Task: estimate the DFT-HSE06 result for the (110) surface of MgZrRuRh [F-43m, #216] (8.9 Å thick film).
Answer: theoretical band gap 0.00 eV

Task: estimate the DFT-HSE06 result for Zr4Ni4LiAg [P4/m, #83].
Answer: density of states within about 0.4 eV of the Fermi level 0.485 states/eV per atom

Q: What does DFT-HSE06 give for KInBr3 [R3, #146]?
A: The density is 3.478 g/cm³, the mean distance to the nearest neighbour is 2.874 Å, the lattice constant a is 7.974 Å, the lattice constant c is 20.47 Å and the mean distance from Br to its 4 nearest neighbours is 3.183 Å.

Q: What does DFT-r2SCAN give for Nb5VCr2 [C2, #5]?
A: The longitudinal speed of sound in a polycrystal is 5.508 km/s, the transverse speed of sound in a polycrystal is 2.296 km/s and the elastic Debye temperature is 307.9 K.

Task: estimate the DFT-PBEsol result for ordered CdTe0.5S0.25Se0.25 [Cm, #8].
Answer: volume 30.2 Å³ per atom

Task: estimate the DFT-PBEsol result for CuGeAsSe [R3m, #160].
Answer: density of states within about 0.2 eV of the Fermi level 0.165 states/eV per atom and mean Fermi velocity 4.401 10⁵ m/s

Q: What does DFT (LDA) give for Hg_{Ga} (10-fold site) in La3Ga3Al8 [Immm, #71] (1 out of 9)?
A: The density of states within about 0.4 eV of the Fermi level is 0.317 states/eV per atom.

Task: estimate the DFT-r2SCAN result for the (010) surface of RuCo4Ni [Amm2, #38] (7.5 Å thick film) (remark: doubtful).
Answer: work function 4.39 eV

Q: What does SOGGA give for the (11-20) surface of MoRhCo2 [P3m1, #156] (8.0 Å thick film) (remark: doubtful: it includes the strain energy of another functional's geometry)?
A: The surface energy is 2.81 J/m².

Task: estimate the DFT-HSE06 result for YPd2Sb [P63/mmc, #194].
Answer: density of states within about 0.2 eV of the Fermi level 0.452 states/eV per atom

Task: estimate the TASK result for a neutral Na interstitial in Na3LaCl6 [R-3] (30-atom cell).
Answer: net spin moment of the cell 1 μB and largest spin moment on one atom 0.342 μB

Q: What does r²SCAN+rVV10 give for BaMnP2Se8 [P-3, #147]?
A: The largest spin moment on one atom is 3.418 μB.